{"formula": "In2AlPSbAs", "sg": "Pm", "xc": "BLYP", "remark": "doubtful: it includes the strain energy of another functional's geometry", "energy of mixing ΔE_mix (reference states: In2AlPAs2 and In2AlPSb2, both in space group Pm) [meV atom⁻¹]": 3.375}